Simulation summary

According to DFT (LDA), a (010)-oriented Al3Ni surface (#12) (5.6 Å film) has a surface energy σ of 1.44 J/m².